{"compound": "H-transfer step from adsorbed C2H5 to the Ru(10-15) surface, C2H5* → CH3CH* + H*", "method": "rev-vdW-DF2", "remark": "not checked against measurements", "surface reaction energy ΔE, each adsorbate in its own cell [eV]": -0.22}